Computed values

When MgPd₆In₈ (space group R-3) is calculated with r2SCAN, the elastic tensor component C15 is -2.0 GPa.
We ran r2SCAN+rVV10 on P₂N₇H₁₂Br (space group P-1) and found that its elastic tensor component C11 is 18.9 GPa, its elastic tensor component C12 is 11.5 GPa, its elastic tensor component C13 is 12.5 GPa, its elastic tensor component C22 is 30.4 GPa, its elastic tensor component C23 is 15.3 GPa and its elastic tensor component C33 is 39.4 GPa.
We ran r2SCAN+U on Sr₂YCo₂GaO₇ (space group Ima2) and found that its elastic tensor component C44 is 40.6 GPa, its elastic tensor component C55 is 31.8 GPa and its elastic tensor component C66 is 32.5 GPa.
When CaY₂F₈ (space group Cm) is calculated with r2SCAN, the elastic tensor component C46 is 2.9 GPa.
When YMg₃Cu (space group Cmmm) is calculated with r2SCAN, the elastic tensor component C11 is 89.8 GPa, the elastic tensor component C12 is 20.2 GPa, the elastic tensor component C13 is 52.2 GPa, the elastic tensor component C22 is 85.9 GPa, the elastic tensor component C23 is 43.7 GPa and the elastic tensor component C33 is 64.1 GPa.
We ran r2SCAN on BiAuO₂ (space group C2/m) and found that its elastic tensor component C11 is 156 GPa, its elastic tensor component C12 is 41.9 GPa, its elastic tensor component C13 is 36.9 GPa, its elastic tensor component C22 is 102 GPa, its elastic tensor component C23 is 34.2 GPa and its elastic tensor component C33 is 72.5 GPa.
We ran r2SCAN on Zr3Cr2Ga6 (space group Pmmn) and found that its elastic tensor component C11 is 210 GPa, its elastic tensor component C12 is 61.0 GPa, its elastic tensor component C13 is 49.1 GPa, its elastic tensor component C22 is 201 GPa, its elastic tensor component C23 is 61.4 GPa and its elastic tensor component C33 is 213 GPa.
We ran r2SCAN on PrIrGe (space group Pnma) and found that its elastic tensor component C44 is 72.7 GPa, its elastic tensor component C55 is 65.6 GPa and its elastic tensor component C66 is 60.2 GPa.
When Mg₂PtGa₂ (space group C2/m) is calculated with r2SCAN, the elastic tensor component C46 is 5.5 GPa.
We ran r2SCAN on Ba₂SrTaO₆ (space group P2₁/c) and found that its elastic tensor component C44 is 38.8 GPa, its elastic tensor component C55 is 35.9 GPa, its elastic tensor component C66 is 52.7 GPa, its elastic tensor component C15 is -6.5 GPa, its elastic tensor component C25 is 14.2 GPa and its elastic tensor component C35 is -9.0 GPa.
When Ba₂Sr₃Ga₅Sn (space group P-6m2) is calculated with r2SCAN, the elastic tensor component C11 is 67.0 GPa, the elastic tensor component C12 is 26.1 GPa, the elastic tensor component C13 is 19.3 GPa, the elastic tensor component C33 is 71.8 GPa and the elastic tensor component C44 is 27.7 GPa.
We ran r2SCAN on TaV3C (space group Pnma) and found that its elastic tensor component C44 is 132 GPa, its elastic tensor component C55 is 132 GPa and its elastic tensor component C66 is 135 GPa.
When Rh₃PtBi₄ (space group P2/m) is calculated with r2SCAN, the elastic tensor component C11 is 210 GPa, the elastic tensor component C12 is 90.6 GPa, the elastic tensor component C13 is 90.9 GPa, the elastic tensor component C22 is 164 GPa, the elastic tensor component C23 is 105 GPa and the elastic tensor component C33 is 165 GPa.
We ran r2SCAN on La2Pd3Ge2 (space group C2/m) and found that its elastic tensor component C46 is -4.2 GPa.
We ran r2SCAN on Li₂O₂ (space group P-62m) and found that its elastic tensor component C11 is 181 GPa, its elastic tensor component C12 is 50.0 GPa, its elastic tensor component C13 is 6.0 GPa, its elastic tensor component C33 is 256 GPa and its elastic tensor component C44 is 20.5 GPa.
We ran r2SCAN on BaSrZn4 (space group Immm) and found that its elastic tensor component C11 is 59.0 GPa, its elastic tensor component C12 is 32.1 GPa, its elastic tensor component C13 is 26.1 GPa, its elastic tensor component C22 is 61.0 GPa, its elastic tensor component C23 is 25.2 GPa and its elastic tensor component C33 is 40.2 GPa.